First-principles data

Within HSE06 (relaxed in HSE06), hydrogen interstitial defect in a-In-Mg-O, In/Mg = 5/1 (145-atom supercell, sample 4, E$_F$ at the CBM, referenced to ½H$_2$) (remark: a learned potential made the glass; the activation energy is too high, to judge by measurements on In-Ga-Zn oxides) is found to have a lowest formation energy plus long-range migration barrier (charge +1) of -0.04 eV.